the reaction SiHF* → SiH* + F* on Rh(211) by optB88-vdW//rev-vdW-DF2 (remark: the same calculation in rev-vdW-DF2 missed its lab check) → activation barrier relative to the adsorbed reactant 1.01 eV
Σ11 (110) twist grain boundary in bcc Ta by DFT (r2SCAN) (remark: not checked against measurements) → W_sep referenced to bulk-cut surfaces after relaxation 4.43 J/m^2, W_sep (perfect crystal, cleaved on the boundary planes) 5.14 J/m^2
wurtzite ZnO, Ru_Zn, most favourable atomic arrangement for each defect charge by hybrid DFT (HSE06) (remark: not checked against measurements) → lowest diagonal component of the elastic dipole tensor in its principal axes, for charge state +2 and a Fermi level at the valence band edge (positive if it swells the crystal) 6.0 eV, P2 (principal elastic dipole components ordered P1 ≤ P2 ≤ P3, positive = expansive), q = +2, EF = E_VBM 11.0 eV, largest eigenvalue of the defect force-dipole tensor at charge +2, with the Fermi level at the valence band edge (positive when the defect expands the lattice) 11.0 eV
Mo-doped m-HfO2 (space group P21/c), 6.25% Mo and 3.12% charge-compensating vacancies on the cation sites, fully relaxed, single Hf29Mo2O64 SQS by DFT (r2SCAN) → εr^S (static, mean) 18.8, minimum principal value of the static relative permittivity tensor at fixed strain 16.3, intermediate principal static dielectric constant (strain-clamped) 19.7, largest principal static dielectric constant at fixed strain 20.4
the gas-phase dissociative ionization e⁻ + RuH(PF3)2 → Ru(PF3)2 + H⁺ + 2 e⁻ by PBE0-D3(BJ)//ωB97X-D3(BJ) (remark: not checked against measurements; a ground state's spin is unsure) → reaction threshold energy from thermochemistry at 0 K 16.35 eV
gas-phase DEA reaction AsS2 + e⁻ → AsS⁻ + S by r²SCAN-D4//ωB97X-D3(BJ) (remark: not checked against measurements) → reaction threshold energy from thermochemistry at 0 K 1.17 eV
amorphous indium gallium zinc oxide with an atomic ratio of In:Ga:Zn = 2:1:1, hydroxyl's O at interstitial H (charge -1; with two electrons trapped on metals) by r²SCAN ΔSCF (remark: a learned potential made the glass; most sites may ionize in a larger cell; some sites aren't minima in HSE06; most sites include a lasting rearrangement of the glass; most sites are probably less stable than at charge +1) → O 1s XPS BE shift variability between sites (1 SD, n = 27) 0.58 eV
aqueous cleavage of the Si-O bond of Si(OH)3-OH by F⁻ with NH4⁺, microsolvated by 3 additional H2O, c(preassociated etchant) = 1 mol/L, associative path by LC-ωPBE-D3(BJ)/SMD//B3LYP-D4 (remark: this method missed its lab check) → Gibbs free energy barrier at 25 °C (largest rise from the reactants or any preceding minimum) 63.2 kJ mol⁻¹, decadic logarithm of the Eyring–Polanyi rate per bond in s⁻¹ at 25 °C with the pre-formed etchant complex at 1 mol dm⁻³ 1.7
InGaZnO4 (amorphous, low density, 4.75 g/cm³), O atom (neighbours Ga at 1.82 Å (which has 4 O), Ga at 1.83 Å (4 O); 3.11 Å from the defect) at an O vacancy (charge 0; the missing O was bonded to 2 In, 1 Ga and 1 Zn; nearest metals Ga at 2.0 Å, Zn at 2.5 Å, In at 2.6 Å, In at 2.9 Å and Zn at 3.3 Å) by DFT (r2SCAN) (remark: not checked against measurements; a learned potential made the glass; with the core hole its sign may differ) → initial-state O 1s core-level shift (CLS) from the mean O binding energy in the defect-free film -0.51 eV, change in the atom's initial-state O 1s binding energy on introducing the defect -0.50 eV
rutile SnO2 (P42/mnm), Ga on Sn's site, charge +1, spin 1, about C2v symmetry, nucleus: Ga with 6 O at 1.90 to 2.21 Å, part of the defect, 2.21 Å from the atom with the most spin by PBEsol on HSE06 geometries (remark: not a gapped ground state in this method; the isotropic part lacks core polarization) → isotropic hyperfine parameter a(⁶⁹Ga) -31.8 MHz, anisotropic part (A∥ − a_iso)/2 of the ⁶⁹Ga hyperfine interaction 0.34 MHz
pair of neutral P and Hg atoms in vacuum, state: lowest found, energy reference: free atoms by scalar-relativistic r²SCAN (remark: not checked against measurements) → interatomic potential at 0.6 Å 966.5 eV, interatomic potential at 0.7 Å 579.5 eV, interatomic potential at 0.8 Å 356.2 eV, interatomic potential at 0.9 Å 220.4 eV, interatomic potential at 1 Å 137.5 eV, interatomic potential at 1.1 Å 87.26 eV
trigonal Al3Ni2 (P-3m1), single Al self-diffusion hop by the vacancy mechanism, Al(2d) → equivalent Al(2d), d = 2.73 Å, jump vector (0.33, 0.67, -0.3) in units of a, b, c by LAK + a wind-force scattering model (remark: the same calculation in r2SCAN missed its lab check; its sign is often wrong in transition metals) → wind effective charge–resistivity product K for current along the hop direction (negative if the atom is pushed with the electrons) -150 μΩ-cm
ZrO2, o-phase, Pbca, antipolar, σ = 0 by DFT (PBEsol) (remark: not checked against measurements) → E − E_Pca2_1 -11.2 meV per formula unit
a 5-atom Au cluster on bare α-Al2O3(0001), unreacted with the surface by DFT (PBEsol) (remark: the same calculation in r2SCAN+rVV10 missed its lab check; the flat form isn't level) → energy of the heaped or upright form less the flat-lying form 0.05 eV
reaction AlH3(N(CH3)3)* → AlH2(N(CH3)3)* + H* on Al-terminated θ-CuAl2(001) precovered with 2.2 acac per nm², 1.83 nm² cell, acac: acetylacetonate by optB88-vdW//rev-vdW-DF2 (remark: the same calculation in rev-vdW-DF2 missed its lab check on clean surfaces' barriers; the layer has a lower arrangement that the search missed; the barrier may be too high, as the path starts above the reactants' lowest state; the layer rearranges into a higher form than its reference, and a lower one may exist) → apparent activation barrier, referenced to the gas-phase reactant -0.14 eV
the gas-phase reaction HCHO → CO + H2 by ωB97M(2)//PBE0-D3(BJ) (remark: the same calculation in ωB97M-V missed its lab check on main-group barriers) → one-step enthalpy of activation, 298 K 351.2 kJ mol⁻¹
isolated Pt adatom on one pseudomorphic Pt layer grown on Ru(0001) by transition-state theory on PBEsol with r²SCAN+rVV10's prefactor (remark: not checked against measurements; the added element's arrangement is assumed) → surface-diffusion hop rate per path, lowest-barrier direction, 25 °C 1.3e+09 s⁻¹, surface-diffusion hop rate per path, lowest-barrier direction, 100 °C 5.2e+09 s⁻¹, surface-diffusion hop rate per path, lowest-barrier direction, 250 °C 2.6e+10 s⁻¹, surface-diffusion hop rate per path, lowest-barrier direction, 400 °C 6.5e+10 s⁻¹
gas-phase reaction TaCl5 + H2O → TaCl4(OH) + HCl by transition-state theory on ωB97M-V//PBE0-D3(BJ) (remark: not checked against measurements; the barrier from the reactants' complex may be much higher) → log10 k_eff (s⁻¹) per molecule at 100 Pa co-reactant pressure and 200 °C 2.1, log10 k_eff (s⁻¹) per molecule at 100 Pa co-reactant pressure and 300 °C 2.3, log10 k_eff (s⁻¹) per molecule at 100 Pa co-reactant pressure and 400 °C 2.4
amorphous indium gallium zinc oxide with an atomic ratio of In:Ga:Zn = 2:1:2, Zn atom (bonded to 4 O; 3.13 Å from the defect) at an O vacancy (charge +2; the missing O was bonded to 3 In; nearest metals In at 2.2 Å, In at 2.9 Å, In at 3.0 Å, Zn at 3.1 Å and Ga at 3.6 Å) by DFT (r2SCAN) (remark: not checked against measurements; a learned potential made the glass; without the cell's charged background, about 0.2 eV higher per unit of positive charge; with the core hole its sign may differ) → initial-state Zn 1s core-level shift (CLS) from the mean Zn binding energy in the defect-free film 0.73 eV, change in the atom's initial-state Zn 1s binding energy on introducing the defect 0.00 eV
alpha-quartz SiO2 (P3221), Cu_Si, total magnetization (μB): 3 for q = 0, 2 for q = -1 by HISS (remark: this method missed its lab check) → E(−/0) - E_VBM 2.26 eV, E_CBM - E(−/0) 6.71 eV
cubic C (Fd-3m), Au_C, charge state 0, 3 unpaired spins, defect concentration 1e20 cm⁻³ by r²SCAN + T-matrix and Boltzmann transport (remark: this method missed its lab check; leaves out scattering by the defect's spin or reorientation) → κ_lat at 300 K with the defects modeled as pure mass disorder 491 W/m-K, lattice thermal conductivity at 300 K with defect scattering from force-constant changes only 867 W/m-K
O vacancy near the interface of the (001) face of monoclinic HfO2 on amorphous SiO2, within a-SiO2, 2.0 Å beyond interface 1, first shell of 2 Si by DFT (r2SCAN) (remark: one site in one model; a metastable level in HSE06; a nearby site is lower; a lower state of another sort isn't counted; the same calculation in HSE06 missed its lab check) → Et − EV (+1/0, m-HfO2) 3.29 eV
reaction C2* → 2 C* on N-terminated ε-TaN(10-11) by rev-vdW-DF2 (remark: a much lower path may exist) → r‡(C–C), breaking bond 2.70 Å, abs(ν_imag) at the TS, rigid slab 176 cm⁻¹, net charge on the adsorbate at the saddle point (Bader partitioning) -0.94 e, change in forward activation energy on including zero-point energy -0.05 eV
dissociative electron ionisation of an isolated RhF(CO)2 molecule giving neutral Rh(CO)2, F⁺ and 2 outgoing electrons by r²SCAN-D4//ωB97X-D3(BJ) (remark: not checked against measurements) → reaction threshold energy from thermochemistry at 0 K 22.10 eV
Nb adatom on free-standing 1L 1H-WSe2 with one V_W point defect by HSE06+rVV10 on r²SCAN+rVV10 geometries (remark: not checked against measurements; leaving the opening costs more) → permeation barrier across the sheet, referenced to the lowest-energy site 8.29 eV
gas-phase reaction Ba(OtBu)2 → Ba(OtBu) + OtBu by a collision-limit estimate on PBE0-D3(BJ) (remark: not checked against measurements) → log10(k∞,max/s⁻¹) at 200 °C -23.5, log10(k∞,max/s⁻¹) at 300 °C -16.2, log10(k∞,max/s⁻¹) at 400 °C -11.1
dissociation of aqueous [Si(C6H5O2)(OH)3] into H⁺ and [Si(C6H4O2)(OH)3]⁻, ligand, in any protonation state: catecholate by ωB97M-V/C-PCM//B3LYP-D4 with no outer waters and a literature proton hydration energy (remark: the same calculation in ωB97M-V/SMD missed its lab check) → pKa (25 °C) 4.0
orthorhombic HfSi2 (Cmcm), brittle cleavage parallel to the (010) crystallographic plane, C49 structure, axes c < a < b, cut between atomic planes 1.55 Å apart, with Si outermost on both sides by DFT (r2SCAN) → cleavage stress σ at an opening of 1.4 Å (unrelaxed) 13.8 GPa, cleavage stress σ at an opening of 1.9 Å (unrelaxed) 5.35 GPa, cleavage stress σ at an opening of 2.6 Å (unrelaxed) 1.79 GPa, cleavage stress σ at an opening of 3.6 Å (unrelaxed) 0.54 GPa
gas-phase reaction AlCl2(NH2) → AlCl2 + NH2 by PBE0-D3(BJ) → Al-N bond distance to the departing ligand in the reactant complex 1.746 Å, total WMBO to the leaving ligand 0.94, relaxed force constant of the bond that breaks 431 N/m, Bader charge of the leaving ligand in the reactant -0.78 e, vertical electronic dissociation energy (unrelaxed fragments) 447 kJ mol⁻¹
bare TiN(100) versus hydroxylated monoclinic ZrO2(-111), with 4.5 bridging OH per nm², initial uptake of tetrakis(dimethylamido)zirconium after the inhibitor (dimethylamino)trimethylsilane (100 Pa; a layer with a one-molecule gap in each cell wherever it stays), p_precursor = 10 Pa by transition-state theory on optB88-vdW//r²SCAN+rVV10 (no better than guessing on published processes) (remark: r2SCAN+rVV10 missed its lab check on sticking probabilities; first steps on ideal surfaces, not a film's selectivity; this approach missed its lab check on selectivity) → log10 of the uptake rate on TiN(100) over that on ZrO2 at 150 °C 2.9
tetragonal Cu4Pd (P42/m), at the r2SCAN equilibrium geometry by HSE06 + Boltzmann transport with a constant mean free path (remark: the same calculation in r2SCAN missed its lab check) → ordinary RH (B ∥ a, B → 0, 295 K) -1.38 ×10⁻¹⁰ m³/C, 295 K low-field ordinary Hall coefficient (B along c, electrons negative, holes positive) 1.31 ×10⁻¹⁰ m³/C, low-field ordinary Hall constant at 295 K, averaged over field directions (positive if hole-like) -0.486 ×10⁻¹⁰ m³/C
Σ9 (114)[1-10] symmetric tilt grain boundary in CsCl-type IrAl by r²SCAN + Landauer transport (remark: this method missed its lab check on pure metals' clean boundaries; may not be converged) → RA 7.87 fΩ m², average reflection probability R 71.3 %, conductance per area from the Landauer formula 0.09051 ×10¹⁵ S/m²